## Ba2In5Ga3 [P-4m2]
r²SCAN results
mean Bader effective charge QB of Ba: 1.25 e
mean Bader effective charge QB of In: -0.26 e
mean Bader effective charge QB of Ga: -0.39 e